Calculated properties

Sn₂MgBeP₄ [I4̄2m, #121] was studied in rVV10, where its bulk modulus equals 64 GPa.
Zr₂HfS₄Se₂ [Cm, #8] was studied in rVV10, where its bulk modulus equals 37 GPa.
TlCdP₃O₆ [R3, #146] was studied in DFT (PBEsol), where its bulk modulus equals 39 GPa.
Ca₂BaS₃ [Immm, #71] was studied in PET-OMat-S (machine-learned potential), where its bulk modulus equals 43 GPa.
Within DFT (PBEsol), AlSnKF₆ [P1, #1] is found to have a bulk modulus of 21 GPa.
Within DFT-LDA, WSnBaO₆ [P312, #149] is found to have a bulk modulus of 93 GPa.
Ir3Ga2Al [P4/mmm] was studied in MACE-MPA-0 (machine-learned potential), where its bulk modulus equals 251 GPa.
Within PET-OMat-S+D3(BJ) (machine-learned potential), NbKTe₂ [P6₃/mmc, #194] is found to have a bulk modulus of 51 GPa.
Within DFT (PBEsol), VMo₂C₂ [R3̄m, #166] is found to have a bulk modulus of 300 GPa.
Zn₄CdMgO₆ [Pmm2, #25] was studied in DFT (PBEsol), where its bulk modulus equals 133 GPa.
L12 niobium trialuminide was studied in PET-OMAD-S (machine-learned potential), where its bulk modulus equals 112 GPa.
Within PET-OMAD-S (machine-learned potential), ordered RuAl₀.₅Ga₀.₅ [P4/mmm, #123] is found to have a bulk modulus of 207 GPa.
PtSnHf₂Se₈ [P3m1, #156] was studied in rVV10, where its bulk modulus equals 38 GPa.
Within DFT (PBEsol), AgScSe₂ [P3̄m1, #164] is found to have a bulk modulus of 76 GPa.
VTiC [Cm, #8] was studied in PET-OMAD-S (machine-learned potential), where its bulk modulus equals 206 GPa.
FeLuSr₂O₆ [Fm3̄m, #225] was studied in HSEsol (remark: not the ground state), where its bulk modulus equals 170 GPa.
PbHgLi₂Te₄ [I4̄2m, #121] was studied in DFT (PBEsol), where its bulk modulus equals 26 GPa.
Within PET-OMat-S (machine-learned potential), Sn₂InAu [P4/mmm, #123] is found to have a bulk modulus of 54 GPa.
Within DFT (PBEsol), Ba2Ag2In [Immm] is found to have a bulk modulus of 37 GPa.
Mg₂SrAs₂ [C2/m, #12] was studied in PET-OMAD-S (machine-learned potential), where its bulk modulus equals 48 GPa.
Zn₂ZrAg [Amm2, #38] was studied in PET-OMAD-S (machine-learned potential), where its bulk modulus equals 104 GPa.
AlTaW4 [Cmmm] was studied in HSE06 hybrid DFT, where its bulk modulus equals 253 GPa.
ZnBeBr₄ [I222, #23] was studied in SevenNet-l3i5+D3(BJ) (machine-learned potential), where its bulk modulus equals 12 GPa.
RbCsSe [P4₂/mmc, #131] was studied in DFT (PBEsol), where its bulk modulus equals 14 GPa.
Within DFT (PBEsol), Mg₂PbH₆ [P4/mmm, #123] is found to have a bulk modulus of 45 GPa.
Within PET-OMat-S (machine-learned potential), Ti2TaV3C4 [C2] is found to have a bulk modulus of 192 GPa.
Within PET-MAD-S 1.6 (machine-learned potential), ZnBeSi₂As₄ [I4̄, #82] is found to have a bulk modulus of 74 GPa.
ZnAuPdSc [F4̄3m, #216] was studied in DFT (PBEsol), where its bulk modulus equals 134 GPa.
In₄Co [Pm3̄m, #221] was studied in DFT (PBEsol), where its bulk modulus equals 65 GPa.
BiSnCu [F4̄3m, #216] was studied in DFT-LDA, where its bulk modulus equals 76 GPa.
Within DFT (PBEsol), Sc4Au4SnGe3 [P-43m] is found to have a bulk modulus of 106 GPa.
Bi₂MgF₈ [C2/m, #12] was studied in rVV10, where its bulk modulus equals 76 GPa.